At the r2SCAN molecular dynamics level, the recoil ejection of Cl from the surface of amorphous HfO2 with 6.7 OH per 100 Å², then with 1.7 OH per 100 Å² replaced by Cl (6.859 eV primary knock-on atom Cl, 2.32 Å deeper than the outermost atom, 2 Cl–Hf bonds to the slab, directed along the normal toward vacuum, 1.19 nm² cell, 0 K, one simulation) (remark: a learned potential made the glass) shows a kinetic energy of the Cl along the normal (at 71.74 fs) of 2.77 eV.

At the r2SCAN molecular dynamics level, the recoil ejection of Cl from the surface of monolayer of MoS2, then modified (added Cl: 2.9 per nm²) (kick along the outward normal to the Cl atom, which has 2 Cl-Mo bonds to the surface and lies 4.29 Å below the highest atom, 1.40 nm² cell at 0 K, one trajectory after a recoil of 4.789 eV) shows a kinetic energy of the Cl along the normal (at 125.3 fs) of 0.53 eV, a kinetic energy of the Cl along the normal (at 159.27 fs) of 0.42 eV, a kinetic energy of the Cl along the normal (at 193.25 fs) of 0.36 eV, a kinetic energy of the Cl along the normal (at 227.22 fs) of 0.33 eV, a kinetic energy of the Cl along the normal (at 265.44 fs) of 0.29 eV and a kinetic energy of the Cl along the normal (at 307.9 fs) of 0.27 eV.